DFT results

Calculations on the (100) surface of WMo2Al8 (C2/m) (13.5 Å film) with DFT (PBEsol) yield a surface energy γ of 2.5 J m-2.
With MACE-MPA-0 (machine-learned potential), we obtain for Mg substituting for Ti in L12 TiPt3 (Pm-3m) (1 in 8) a ΔE_sub of 0.3 eV.